## Zn-doped m-ZrO2 (P21/c), 3.12 cat% Zn, with 1.56% compensating O vacancies, epitaxial constraint: polar phase (001), biaxial strain 0%, orientation of lowest energy for this phase, 1 SQS, Zr31ZnO63
PBEsol results
remark: not checked against measurements
energy relative to the polar Pca21 film: -45.9 meV per formula unit

## α-cristobalite SiO2(101) with a single-silanol density of 4.9 nm⁻², band of the bend of OH bonded to Si (mixed with the Si-O stretch of OH bonded to Si; motion of the slab's own bonds; the 3rd highest in wavenumber of 3 such; one mode per cell) at the reacting site before the step O-Ru(C5H5)(CO)2* + H2O → O-Ru(OH)(CO)2* + CpH (earlier: RuCpEt(CO)2 binds at O-H and loses Et as C2H6), 1.6 nm² per periodic cell
PBEsol results
remark: such values missed their lab check in r2SCAN+rVV10
harmonic wavenumber: 862 cm-1

## bare W(110), band of the antisymmetric C-H stretch of CH3 bonded to Si (2 modes per cell) at the reacting site after the step SiMe3(NMe2) → SiMe3* + NMe2*, 1.1 nm² cell
rev-vdW-DF2 results
remark: the product may have lower forms
mean length of the stretching bonds: 1.102 Å

## fluorinated monoclinic HfO2(-111), with 18.3 F per nm², surface Hf atom (bonded to 3 O and 4 F, and to Cl of the adsorbate; 2.1 Å below the adsorbate-free surface's top heavy atom) beside intact adsorbed AlMe2Cl, coverage 0.76 per nm²
HSE06 ΔSCF on r2SCAN+rVV10 geometries results
remark: its lab check passed, but had no case like this; the surface is metastable, as it has a lower form; its calibration, in a metal, may not carry over; a bond of the surface opens; less sure, as electrons probably drifted into a level that the hole pulls down; less sure for a transition metal in a compound
core-level Hf 4f7/2 binding energy (from the vacuum level of the adsorbate-free surface, calibrated to one measured line): 25.00 eV

## Zn atom occupying an W site in amorphous WSi2, sample mean, one value per site
RPBE on r2SCAN geometries results
remark: not checked against measurements; a learned potential made the glass; sites were chosen for an easy hop of the host's atom
barrier to hop into a neighbouring W vacancy: 0.59 eV

## In-Ga-Zn oxide (amorphous, 10:1:1 metal atomic ratio), O atom (neighbours Ga at 1.89 Å (which has 3 O), In at 2.14 Å (5 O), In at 2.29 Å (5 O), In at 2.29 Å (6 O); 2.27 Å from the defect) at an O vacancy (charge 0; the missing O was bonded to 2 In and 1 Ga; nearest metals Ga at 1.5 Å, In at 1.6 Å, In at 2.3 Å, In at 3.2 Å and In at 3.5 Å), 1 eV line broadening, absolute energy scale set by the measured peak of ZnO
r2SCAN with half a core hole results
remark: not checked against measurements; a learned potential made the glass
peak cross-section of the O K-edge absorption (1st of 4 peaks): 1.17 Mb
peak cross-section of the O K-edge absorption (2nd of 4 peaks): 0.82 Mb
peak cross-section of the O K-edge absorption (3rd of 4 peaks): 0.67 Mb
peak cross-section of the O K-edge absorption (4th of 4 peaks): 0.47 Mb

## cubic trimolybdenum silicide (space group Pm-3n), iridium at the molybdenum position
PBEsol on r2SCAN geometries results
remark: not checked against measurements
solution energy (against bulk Ir and bulk Mo): 0.91 eV

## C segregant at the O-terminated Ir(111)/SiO2(0001) coincidence interface (SiO2 as α-quartz), solute coverage 1 atom per 0.83 nm², 13:4 coincidence cell, 13.9° rotation, SiO2 strained -0.4% and -0.4%
RPBE results
remark: the same calculation in r2SCAN missed its lab check; an idealized interface, with no sites tried inside the SiO2; the partner has distorted; may depend strongly on the coverage; the fracture surfaces are metastable; the bare oxygen-rich face may have a lower form
Rice-Wang change in the work of separation per solute atom (negative if embrittling) (solute on the Ir fracture surface): 0.53 eV

## 4H-carborundum, silicon-on-carbon antisite neighboring scandium at the silicon position, 4H structure, net charge +4, Cs-symmetric geometry
r2SCAN results
remark: further local modes may be missing
mean distance from Si to 3 C neighbours (for the defect's Si): 1.858 Å
net spin moment: 1 μB

## A-lanthanum(III) oxide, fluorine at the oxygen position, 6-coordinate O site, mean O–La bond length 2.73 Å, spin-only moments 0 μB (charge +1) and 1 μB (charge 0)
HSE06 results
remark: such values missed their lab check
relaxation energy (charge +1, from the geometry of charge 0): 1.02 eV
Huang Rhys factor (charge +1, from the geometry of charge 0): 29
effective phonon energy (charge +1, along the +1/0 configuration coordinate): 29 meV
effective phonon energy (charge 0, along the +1/0 configuration coordinate): 27 meV

## gaseous VCl3(NiPr2), name: trichloro(diisopropylamido)vanadium
binary-encounter-Bethe (BEB) theory on G0W0 levels//ωB97X-D3(BJ) results
remark: not checked against measurements
electron-impact ionization rate coefficient (Maxwellian electrons, kT = 2 eV): 6.3e-16 m³/s
electron-impact ionization rate coefficient (Maxwellian electrons, kT = 3 eV): 5.8e-15 m³/s
electron-impact ionization rate coefficient (Maxwellian electrons, kT = 5 eV): 4.1e-14 m³/s
electron-impact ionization rate coefficient (Maxwellian electrons, kT = 10 eV): 2.2e-13 m³/s

## reaction Rh(C2H4)2(Cp)* → Rh(C2H4)2* + (Cp)* on Rh(111) precovered with 7.6 CO per nm², slab cell with a surface area of 1.57 nm²
harmonic transition-state theory on RPBE//rev-vdW-DF2 results
remark: DFT didn't follow the whole path; may be too fast, as any rise to the separated fragments isn't counted; the reactant is unbound in this method, so this means little
log10 of the forward rate constant in s⁻¹ (200 °C): 6.6
log10 of the forward rate constant in s⁻¹ (300 °C): 7.6
log10 of the forward rate constant in s⁻¹ (400 °C): 8.3